Calculations on AgAlS2 (space group P3m1) (+0.5% uniaxial strain along [11-20]) with PBEsol yield a calculated Eg^dir of 1.879 eV. As measured, unstrained AgAlS2 (chalcopyrite, I-42d) has a band gap of 3.13 eV.
With LDA, we obtain for Cs2ScSe4Y (space group P-3m1) a calculated Eg of 1.45 eV.